Within r2SCAN+U, NiO2 (space group No. 227) is found to have a shear modulus of 73 GPa and a Young's modulus of 182 GPa.
RbHf9N10 (space group No. 187) was studied in r²SCAN, where its shear modulus equals 134 GPa and its Young's modulus equals 333 GPa.
K4Zn4H6Te3 (space group No. 36) was studied in r2SCAN+rVV10, where its shear modulus equals 13 GPa and its Young's modulus equals 33 GPa.
NaBNH5 (space group No. 61) was studied in r2SCAN+rVV10, where its shear modulus equals 8 GPa and its Young's modulus equals 20 GPa.
Within r²SCAN, CoNiSi (space group No. 62) is found to have a shear modulus of 95 GPa and a Young's modulus of 247 GPa.
Sc4Bi2O (space group No. 139) was studied in r2SCAN+rVV10, where its shear modulus equals 39 GPa and its Young's modulus equals 101 GPa.
Within r2SCAN+rVV10, HgCd2Se3 (space group Cc) is found to have a shear modulus of 14 GPa and a Young's modulus of 38 GPa.
Within r²SCAN, WIr (space group No. 62) is found to have a shear modulus of 188 GPa and a Young's modulus of 480 GPa.
Sc2B3C (space group No. 63) was studied in r²SCAN, where its shear modulus equals 139 GPa and its Young's modulus equals 331 GPa.
Within r²SCAN, A15 Ta3Sb is found to have a shear modulus of 92 GPa and a Young's modulus of 238 GPa.
K3YH6 (space group No. 14) was studied in r²SCAN, where its shear modulus equals 11 GPa and its Young's modulus equals 27 GPa.
CaMgMo6S8 (space group P-1) was studied in r2SCAN+rVV10, where its shear modulus equals 34 GPa and its Young's modulus equals 89 GPa.